First-principles data

When wurtzite-type AlN with indium substituted on 33.3% of the cation sites ((0001) monodomain film, in-plane biaxial strain +1%, a single quasi-random Al32In16N48 configuration) is calculated with DFT-PBEsol (remark: not checked against measurements), the stiffness tensor element c11 is 294 GPa, the stiffness tensor element c12 is 113 GPa, the stiffness tensor element c13 is 99 GPa, the stiffness tensor element c33 is 293 GPa and the stiffness tensor element c44 is 84 GPa.
When the polar Pca2₁ phase of Hf0.5Zr0.5O2 with 6.25 cat.% Sc and compensating vacancies on 1.56% of O sites ((111) thin film under +2% epitaxial strain, equal biaxial, one Hf15Zr15Sc2O63 SQS supercell, single-domain, Cartesian 1 along the longest lattice vector of the polar cell, 3 along +P with fluorite as the zero of polarization) is calculated with DFT-r2SCAN (remark: not checked against measurements), the stiffness tensor element c11 is 275 GPa, the stiffness tensor element c22 is 371 GPa, the stiffness tensor element c33 is 377 GPa, the stiffness tensor element c23 is 113 GPa, the stiffness tensor element c13 is 70 GPa and the stiffness tensor element c12 is 97 GPa.
We ran DFT (LDA) on polar orthorhombic (space group No. 29) Hf0.5Zr0.5O2 co-substituted with Y (6.25% of cation sites) and Gd (6.25% of cation sites) plus compensating O-site vacancies (3.12% of O sites) (stress-free, one Hf14Zr14Y2Gd2O62 SQS, monodomain, 1 = long axis, 3 = polarization direction with fluorite as the nonpolar reference) (remark: not checked against measurements) and found that its stiffness tensor element c11 is 349 GPa, its stiffness tensor element c22 is 388 GPa, its stiffness tensor element c33 is 390 GPa, its stiffness tensor element c23 is 141 GPa, its stiffness tensor element c13 is 132 GPa and its stiffness tensor element c12 is 160 GPa.
We ran DFT (LDA) on the polar Pca2₁ phase of HfO2 with 3.12 cat.% Be and compensating vacancies on 1.56% of O sites ((001) thin film under 0% epitaxial strain, equal biaxial, one Hf31BeO63 SQS supercell, single-domain, Cartesian 1 along the longest lattice vector of the polar cell, 3 along +P with fluorite as the zero of polarization) (remark: not checked against measurements) and found that its stiffness tensor element c11 is 397 GPa, its stiffness tensor element c22 is 389 GPa, its stiffness tensor element c33 is 372 GPa, its stiffness tensor element c23 is 127 GPa, its stiffness tensor element c13 is 130 GPa and its stiffness tensor element c12 is 162 GPa.
When Zn and Zr co-doped wurtzite AlN (16.7% and 16.7% of cation sites, respectively) ((0001) monodomain film, in-plane biaxial strain +1%, a single quasi-random Al32Zn8Zr8N48 configuration) is calculated with DFT-r2SCAN (remark: not checked against measurements), the stiffness tensor element c11 is 303 GPa, the stiffness tensor element c12 is 131 GPa, the stiffness tensor element c13 is 117 GPa, the stiffness tensor element c33 is 244 GPa and the stiffness tensor element c44 is 98 GPa.
When Mg and Hf co-doped wurtzite GaN (12.5% and 12.5% of cation sites, respectively) (fully relaxed, single Ga36Mg6Hf6N48 SQS, single domain) is calculated with DFT-HSE06 (remark: not checked against measurements), the stiffness tensor element c11 is 308 GPa, the stiffness tensor element c12 is 132 GPa, the stiffness tensor element c13 is 109 GPa, the stiffness tensor element c33 is 273 GPa and the stiffness tensor element c44 is 86 GPa.
When the polar Pca2₁ phase of ZrO2 with 6.25 cat.% Ga and compensating vacancies on 1.56% of O sites (stress-free, one Zr30Ga2O63 SQS, monodomain, 1 = long axis, 3 = polarization direction with fluorite as the nonpolar reference) is calculated with r2SCAN+rVV10 (remark: not checked against measurements), the stiffness tensor element c11 is 321 GPa, the stiffness tensor element c22 is 379 GPa, the stiffness tensor element c33 is 387 GPa, the stiffness tensor element c23 is 130 GPa, the stiffness tensor element c13 is 101 GPa and the stiffness tensor element c12 is 128 GPa.
When polar orthorhombic (space group No. 29) Hf0.5Zr0.5O2 co-substituted with Gd (3.12% of cation sites) and Sc (3.12% of cation sites) plus compensating O-site vacancies (1.56% of O sites) (stress-free, one Hf15Zr15GdScO63 SQS, monodomain, 1 = long axis, 3 = polarization direction with fluorite as the nonpolar reference) is calculated with r2SCAN+rVV10 (remark: not checked against measurements), the stiffness tensor element c11 is 378 GPa, the stiffness tensor element c22 is 388 GPa, the stiffness tensor element c33 is 384 GPa, the stiffness tensor element c23 is 126 GPa, the stiffness tensor element c13 is 118 GPa and the stiffness tensor element c12 is 150 GPa.
When the polar Pca2₁ phase of Hf0.5Zr0.5O2 with 6.25 cat.% Mg and compensating vacancies on 3.12% of O sites ((111) thin film under 0% epitaxial strain, equal biaxial, one Hf15Zr15Mg2O62 SQS supercell, single-domain, Cartesian 1 along the longest lattice vector of the polar cell, 3 along +P with fluorite as the zero of polarization) is calculated with DFT (LDA) (remark: not checked against measurements), the stiffness tensor element c11 is 361 GPa, the stiffness tensor element c22 is 388 GPa, the stiffness tensor element c33 is 391 GPa, the stiffness tensor element c23 is 137 GPa, the stiffness tensor element c13 is 122 GPa and the stiffness tensor element c12 is 152 GPa.
We ran DFT-r2SCAN on Mg and Ti co-doped wurtzite GaN (16.7% and 16.7% of cation sites, respectively) (fully relaxed, single Ga32Mg8Ti8N48 SQS, single domain) (remark: not checked against measurements) and found that its stiffness tensor element c11 is 302 GPa, its stiffness tensor element c12 is 129 GPa, its stiffness tensor element c13 is 107 GPa, its stiffness tensor element c33 is 290 GPa and its stiffness tensor element c44 is 82 GPa.
We ran DFT-r2SCAN on orthorhombic (oIII, Pca2_1) Hf0.5Zr0.5O2 with 1.56% of its oxygen sites left vacant without charge compensation ((111) thin film under +2% epitaxial strain, equal biaxial, one Hf16Zr16O63 SQS supercell, single-domain, Cartesian 1 along the longest lattice vector of the polar cell, 3 along +P with fluorite as the zero of polarization) (remark: not checked against measurements) and found that its stiffness tensor element c11 is 282 GPa, its stiffness tensor element c22 is 373 GPa, its stiffness tensor element c33 is 365 GPa, its stiffness tensor element c23 is 110 GPa, its stiffness tensor element c13 is 70 GPa and its stiffness tensor element c12 is 98 GPa.
We ran DFT (LDA) on polar orthorhombic (Pca21) HfO2 with Ba on 3.12% of the cation sites and compensating vacancies on 1.56% of the O sites (stress-free, one quasi-random Hf31BaO63 cell, single domain, axis 1 the long one and 3 along the polarization as counted from fluorite) (remark: not checked against measurements) and found that its stiffness tensor element c11 is 406 GPa, its stiffness tensor element c22 is 378 GPa, its stiffness tensor element c33 is 376 GPa, its stiffness tensor element c23 is 127 GPa, its stiffness tensor element c13 is 127 GPa and its stiffness tensor element c12 is 158 GPa.
When the ferroelectric orthorhombic phase of HfO2 with 25% Zr on cation sites, the dopants filling neighbouring cation layers perpendicular to [010] one after another (fully relaxed Hf24Zr8O64 supercell, single-domain, x_1 along the long axis and x_3 along P, with P referenced to fluorite) is calculated with r2SCAN+rVV10 (remark: not checked against measurements), the stiffness tensor element c11 is 405 GPa, the stiffness tensor element c22 is 412 GPa, the stiffness tensor element c33 is 399 GPa, the stiffness tensor element c23 is 133 GPa, the stiffness tensor element c13 is 118 GPa and the stiffness tensor element c12 is 157 GPa.
We ran DFT-PBEsol on ZrO2 (Pca2₁) doped with Ce at 6.25% of the cation sublattice ((001) thin film under +1% epitaxial strain, equal biaxial, one Zr30Ce2O64 SQS supercell, single-domain, Cartesian 1 along the longest lattice vector of the polar cell, 3 along +P with fluorite as the zero of polarization) (remark: not checked against measurements) and found that its stiffness tensor element c11 is 306 GPa, its stiffness tensor element c22 is 359 GPa, its stiffness tensor element c33 is 342 GPa, its stiffness tensor element c23 is 118 GPa, its stiffness tensor element c13 is 97 GPa and its stiffness tensor element c12 is 115 GPa.
When columnar-ordered Sc-substituted wurtzite AlN (Sc on 41.7% of cation sites, filled columns parallel to the c axis) (monodomain state, Al28Sc20N48 cell at its equilibrium lattice parameters) is calculated with DFT-PBEsol, the stiffness tensor element c11 is 287 GPa, the stiffness tensor element c12 is 156 GPa, the stiffness tensor element c13 is 135 GPa, the stiffness tensor element c33 is 154 GPa and the stiffness tensor element c44 is 102 GPa.
When polar orthorhombic (space group No. 29) HfO2 co-substituted with Gd (3.12% of cation sites) and Sc (3.12% of cation sites) plus compensating O-site vacancies (1.56% of O sites) (stress-free, one Hf30GdScO63 SQS, monodomain, 1 = long axis, 3 = polarization direction with fluorite as the nonpolar reference) is calculated with DFT (LDA) (remark: not checked against measurements), the stiffness tensor element c11 is 409 GPa, the stiffness tensor element c22 is 402 GPa, the stiffness tensor element c33 is 395 GPa, the stiffness tensor element c23 is 139 GPa, the stiffness tensor element c13 is 135 GPa and the stiffness tensor element c12 is 168 GPa.
We ran DFT-PBEsol on Mg and Zr co-doped wurtzite GaN (16.7% and 16.7% of cation sites, respectively) ((0001) monodomain film, in-plane biaxial strain -2%, a single quasi-random Ga32Mg8Zr8N48 configuration) (remark: not checked against measurements) and found that its stiffness tensor element c11 is 283 GPa, its stiffness tensor element c12 is 142 GPa, its stiffness tensor element c13 is 113 GPa, its stiffness tensor element c33 is 274 GPa and its stiffness tensor element c44 is 63 GPa.
When the polar Pca2₁ phase of HfO2 with 18.8 cat.% Sb and compensating vacancies on 4.69% of O sites (stress-free, one Hf26Sb6O61 SQS, monodomain, 1 = long axis, 3 = polarization direction with fluorite as the nonpolar reference) is calculated with DFT-HSE06 (remark: not checked against measurements), the stiffness tensor element c11 is 241 GPa, the stiffness tensor element c22 is 284 GPa, the stiffness tensor element c33 is 306 GPa, the stiffness tensor element c23 is 97 GPa, the stiffness tensor element c13 is 61 GPa and the stiffness tensor element c12 is 92 GPa.
We ran r2SCAN+rVV10 on columnar-ordered Y-substituted wurtzite AlN (Y on 8.33% of cation sites, filled columns parallel to the c axis) (monodomain state, Al44Y4N48 cell at its equilibrium lattice parameters) (remark: not checked against measurements) and found that its stiffness tensor element c11 is 361 GPa, its stiffness tensor element c12 is 143 GPa, its stiffness tensor element c13 is 109 GPa, its stiffness tensor element c33 is 356 GPa and its stiffness tensor element c44 is 108 GPa.
We ran DFT-PBEsol on Zn and Zr co-doped wurtzite GaN (16.7% and 16.7% of cation sites, respectively) ((0001) monodomain film, in-plane biaxial strain 0%, a single quasi-random Ga32Zn8Zr8N48 configuration) (remark: not checked against measurements) and found that its stiffness tensor element c11 is 278 GPa, its stiffness tensor element c12 is 130 GPa, its stiffness tensor element c13 is 111 GPa, its stiffness tensor element c33 is 251 GPa and its stiffness tensor element c44 is 71 GPa.
We ran r2SCAN+rVV10 on polar orthorhombic (Pca21) Hf0.5Zr0.5O2 with Ga on 12.5% of the cation sites and Nb on 12.5% of the cation sites (stress-free, one quasi-random Hf12Zr12Ga4Nb4O64 cell, single domain, axis 1 the long one and 3 along the polarization as counted from fluorite) (remark: not checked against measurements) and found that its stiffness tensor element c11 is 248 GPa, its stiffness tensor element c22 is 353 GPa, its stiffness tensor element c33 is 373 GPa, its stiffness tensor element c23 is 120 GPa, its stiffness tensor element c13 is 65 GPa and its stiffness tensor element c12 is 83 GPa.
We ran DFT-PBEsol on wurtzite Al0.75Sc0.25N with Zn on 12.5% of the cation sites and compensating vacancies on 4.17% of the N sites (stress-free, one quasi-random Al30Sc12Zn6N46 cell, single domain) (remark: not checked against measurements) and found that its stiffness tensor element c11 is 257 GPa, its stiffness tensor element c12 is 129 GPa, its stiffness tensor element c13 is 110 GPa, its stiffness tensor element c33 is 174 GPa and its stiffness tensor element c44 is 84 GPa.
We ran DFT (LDA) on wurtzite-type Al0.83Sc0.17N with lutetium substituted on 2.08% of the cation sites (fully relaxed, single Al39Sc8LuN48 SQS, single domain) (remark: not checked against measurements) and found that its stiffness tensor element c11 is 337 GPa, its stiffness tensor element c12 is 150 GPa, its stiffness tensor element c13 is 132 GPa, its stiffness tensor element c33 is 264 GPa and its stiffness tensor element c44 is 101 GPa.
We ran DFT-HSE06 on polar orthorhombic (space group No. 29) HfO2 co-substituted with Al (12.5% of cation sites) and Si (6.25% of cation sites) plus compensating O-site vacancies (3.12% of O sites) (stress-free, one Hf26Al4Si2O62 SQS, monodomain, 1 = long axis, 3 = polarization direction with fluorite as the nonpolar reference) (remark: not checked against measurements; the polar phase is strongly distorted) and found that its stiffness tensor element c11 is 256 GPa, its stiffness tensor element c22 is 349 GPa, its stiffness tensor element c33 is 332 GPa, its stiffness tensor element c23 is 109 GPa, its stiffness tensor element c13 is 77 GPa and its stiffness tensor element c12 is 117 GPa.
When polar orthorhombic (space group No. 29) Hf0.5Zr0.5O2 with Al on 6.25% of cation sites, compensating V_O on 1.56% and uncompensated V_O on 1.56% of O sites (stress-free, one Hf15Zr15Al2O62 SQS, monodomain, 1 = long axis, 3 = polarization direction with fluorite as the nonpolar reference) is calculated with DFT-PBEsol (remark: not checked against measurements), the stiffness tensor element c11 is 327 GPa, the stiffness tensor element c22 is 371 GPa, the stiffness tensor element c33 is 368 GPa, the stiffness tensor element c23 is 127 GPa, the stiffness tensor element c13 is 101 GPa and the stiffness tensor element c12 is 134 GPa.
When orthorhombic Pca2₁ ZrO2 ((001) film, +2% biaxial strain, single domain, axis 1 = long axis, axis 3 ∥ P (fluorite reference)) is calculated with DFT-r2SCAN (remark: not checked against measurements), the stiffness tensor element c11 is 218 GPa, the stiffness tensor element c22 is 359 GPa, the stiffness tensor element c33 is 349 GPa, the stiffness tensor element c23 is 107 GPa, the stiffness tensor element c13 is 59 GPa and the stiffness tensor element c12 is 60 GPa.
When wurtzite-type GaN with lutetium substituted on 16.7% of the cation sites ((0001) monodomain film, in-plane biaxial strain 0%, a single quasi-random Ga40Lu8N48 configuration) is calculated with DFT-r2SCAN (remark: not checked against measurements), the stiffness tensor element c11 is 300 GPa, the stiffness tensor element c12 is 132 GPa, the stiffness tensor element c13 is 112 GPa, the stiffness tensor element c33 is 294 GPa and the stiffness tensor element c44 is 81 GPa.
When wurtzite Al0.67Sc0.33N co-doped with Mg on 4.17% of cation sites and O on 4.17% of anion sites (fully relaxed, single Al30Sc16Mg2N46O2 SQS, single domain) is calculated with r2SCAN+rVV10 (remark: not checked against measurements), the stiffness tensor element c11 is 305 GPa, the stiffness tensor element c12 is 152 GPa, the stiffness tensor element c13 is 134 GPa, the stiffness tensor element c33 is 186 GPa and the stiffness tensor element c44 is 104 GPa.
When HfO2 (Pca2₁) doped with Ti at 6.25% of the cation sublattice (stress-free, one Hf30Ti2O64 SQS, monodomain, 1 = long axis, 3 = polarization direction with fluorite as the nonpolar reference) is calculated with DFT-r2SCAN (remark: not checked against measurements), the stiffness tensor element c11 is 329 GPa, the stiffness tensor element c22 is 401 GPa, the stiffness tensor element c33 is 397 GPa, the stiffness tensor element c23 is 120 GPa, the stiffness tensor element c13 is 83 GPa and the stiffness tensor element c12 is 117 GPa.
When polar orthorhombic (Pca21) Hf0.5Zr0.5O2 with Zn on 3.12% of the cation sites and compensating vacancies on 1.56% of the O sites ((111) film at -2% biaxial strain, one quasi-random Zr16Hf15ZnO63 cell, single domain, axis 1 the long one and 3 along the polarization as counted from fluorite) is calculated with DFT-PBEsol (remark: not checked against measurements), the stiffness tensor element c11 is 396 GPa, the stiffness tensor element c22 is 383 GPa, the stiffness tensor element c33 is 372 GPa, the stiffness tensor element c23 is 133 GPa, the stiffness tensor element c13 is 132 GPa and the stiffness tensor element c12 is 165 GPa.
When the polar Pca2₁ phase of HfO2 with 3.12 cat.% Ca and compensating vacancies on 1.56% of O sites ((111) thin film under +1% epitaxial strain, equal biaxial, one Hf31CaO63 SQS supercell, single-domain, Cartesian 1 along the longest lattice vector of the polar cell, 3 along +P with fluorite as the zero of polarization) is calculated with r2SCAN+rVV10 (remark: not checked against measurements), the stiffness tensor element c11 is 360 GPa, the stiffness tensor element c22 is 392 GPa, the stiffness tensor element c33 is 392 GPa, the stiffness tensor element c23 is 125 GPa, the stiffness tensor element c13 is 106 GPa and the stiffness tensor element c12 is 137 GPa.
We ran DFT-r2SCAN on wurtzite Al0.75Sc0.25N with oxygen substituted on 6.25% of anion sites and a compensating cation-vacancy concentration of 2.08% of cation sites ((0001) monodomain film, in-plane biaxial strain -1%, a single quasi-random Al35Sc12N45O3 configuration) (remark: not checked against measurements) and found that its stiffness tensor element c11 is 327 GPa, its stiffness tensor element c12 is 152 GPa, its stiffness tensor element c13 is 121 GPa, its stiffness tensor element c33 is 276 GPa and its stiffness tensor element c44 is 95 GPa.